non-crystalline SiO2, one CO2 molecule, bottleneck geometry for a single cell: centre to nearest atom of the empty glass 2.19 Å, ring composition 9 Si and 9 O, shortest guest–glass separation C···O 2.53 Å by r2SCAN on r2SCAN+rVV10 geometries (remark: not checked against measurements; a learned potential made the glass) -> activation energy for permeation, from the gas phase to the top of the easiest path through the glass 1.00 eV, percolation barrier for diffusion through the glass, measured from the deepest site 1.27 eV
cubic Rh7Sc4Ge6 (space group Im-3m, cubic), after r2SCAN structural relaxation by HSE06 + Boltzmann transport with a constant mean free path (remark: the same calculation in r2SCAN missed its lab check) -> 295 K Hall concentration (unsigned, from the mean Hall coefficient) 1.82 ×10²² cm⁻³, Hall mobility per nanometre of carrier mean free path (T = 295 K) 1.50 cm²/(V s)
gas-phase reaction Ti(nBu)Cl3 → TiHCl3 + C4H8, C4H8: 1-butene by transition-state theory on ωB97M(2)//PBE0-D3(BJ) (remark: not checked against measurements; the saddle lies below the separated products) -> base-10 logarithm of the high-pressure limiting rate constant (in s⁻¹) at 200 °C -1.5, base-10 logarithm of the high-pressure limiting rate constant (in s⁻¹) at 300 °C 1.1, base-10 logarithm of the high-pressure limiting rate constant (in s⁻¹) at 400 °C 2.9
Si–O bond rupture in the Si(NH2)(OH)2-OSiH3 cluster model of silicon oxynitride on reaction with H2O in aqueous medium, in neat water with 3 additional explicit waters, associative route by ωB97M-V/SMD//B3LYP-D4 (remark: this method missed its lab check) -> relative Gibbs energy of the pre-reactive complex (25 °C, separated reactants as zero) 10.1 kJ mol⁻¹, Gibbs free energy of the first transition state (Si-O bond formation and 2 H transfers) relative to the separated reactants at 25 °C 56.1 kJ mol⁻¹, ΔGIM relative to the sum of the isolated reactants (adduct intermediate, T = 25 °C) -10.8 kJ mol⁻¹, Gibbs free energy of TS2 (Si–O bond cleavage) relative to the separated reactants at 25 °C 59.7 kJ mol⁻¹, G_rel of the product complex (25 °C, reference: infinitely separated reactants) 10.3 kJ mol⁻¹
ZrO2:Ba (3.12 cat%) in the monoclinic P21/c phase with compensating V_O on 1.56% of sites, polar-phase (001) in-plane lattice, ε∥ = -3%, this phase in its lowest-energy epitaxial orientation, single quasirandom Zr31BaO63 supercell by DFT-r2SCAN (remark: not checked against measurements) -> short lattice constant of the pseudocubic cell 4.922 Å, intermediate pseudocubic lattice parameter 5.149 Å, longest pseudocubic lattice parameter 5.446 Å
unsupported w-ZnO(11-20) film (P6_3mc, 3 cation layers), clean surface by r2SCAN+rVV10 (remark: not checked against measurements) -> interlayer separation Δz between cation planes 1 and 2 (plane 1 at the surface, two-face average) 1.431 Å
gaseous NBr2, name: nitrogen dibromide by CCSD(T)//ωB97X-D3(BJ) (remark: not checked against measurements) -> vertical ionization energy 9.58 eV, AIE 9.52 eV, electron affinity at the fixed neutral geometry 1.85 eV, adiabatic EA (anion relaxes to weakly associated fragments) 2.30 eV, vertical detachment energy of the anion (weakly bound fragments) 3.87 eV
MgO (space group Fm-3m), vacancy of Mg next to a vacancy of Mg, charge -2, spin 1, about D2h symmetry, nucleus: Mg with 6 O at 2.04 to 2.16 Å, 2.11 Å from the atom with the most spin, mean of 4 alike by DD-PBE0 on HSE06 geometries (remark: the isotropic part lacks core polarization) -> isotropic part of the ²⁵Mg hyperfine tensor 1.11 MHz, dipolar hyperfine constant b(²⁵Mg) with A∥ = a + 2b -0.16 MHz
hexagonal InN (space group P63mc, hexagonal), 90° 1/3⟨1-100⟩ partial dislocation on the basal plane, b = 1/3⟨1-100⟩, line direction ⟨11-20⟩, slip plane (0001), lowest-energy core structure found, dislocation dipole array with core separation 12 Å by DFT-r2SCAN (remark: the same calculation in HSE06 missed its lab check; the cell has little or no gap, so it may not be converged) -> topmost filled level over both cores, measured from the top of the bulk valence band, at a bulk gap of 0.08 eV 0.97 eV, lowest unoccupied state above the bulk valence band maximum, over both dislocation cores, for a bulk band gap of 0.08 eV 1.01 eV
amorphous In-Ga-Zn oxide (In:Ga:Zn = 3:2:1), In atom (bonded to 6 O; 3.69 Å from the defect) at an O vacancy holding one H (charge +1; as H on metal; the missing O was bonded to 3 In and 1 Ga; nearest metals In at 1.9 Å, In at 2.2 Å, In at 2.6 Å, Ga at 2.7 Å and In at 3.8 Å) by DFT-r2SCAN (remark: not checked against measurements; a learned potential made the glass; without the cell's charged background, about 0.2 eV higher per unit of positive charge; with the core hole its sign may differ) -> initial-state In 1s core-level shift (CLS) from the mean In binding energy in the defect-free film 0.05 eV, initial-state In 1s core-level binding energy shift relative to the same atom in the defect-free structure 0.04 eV
amorphous ternary oxide containing gallium and zinc in a mole ratio of 1 to 5, Ga atom (bonded to 4 O; 3.85 Å from the defect) at an O vacancy (charge 0; the missing O was bonded to 4 Zn; nearest metals Zn at 1.6 Å, Zn at 1.7 Å, Zn at 1.7 Å, Zn at 1.9 Å and Zn at 3.7 Å) by DFT-r2SCAN (remark: not checked against measurements; a learned potential made the glass; with the core hole its sign may differ) -> initial-state Ga 1s core-level shift (CLS) from the mean Ga binding energy in the defect-free film 0.17 eV, initial-state Ga 1s core-level binding energy shift relative to the same atom in the defect-free structure 0.04 eV
OH-terminated amorphous InGaZnO4 (6.9 OH nm⁻²), Zr atom (bonded to 4 Cl, and to 2 O of the surface) of intact adsorbed ZrCl4, adsorbate coverage of 0.86 per nm² by HSE06 ΔSCF on r2SCAN+rVV10 geometries (remark: its lab check passed, but had no case like this; one small patch, and a learned potential made the glass; the surface is metastable, as it has a lower form; its calibration, in a metal, may not carry over; a bond of the surface opens; less sure for a transition metal in a compound) -> Zr 3d5/2 XPS binding energy referred to the vacuum level of the surface before adsorption and calibrated to a single measured peak 186.55 eV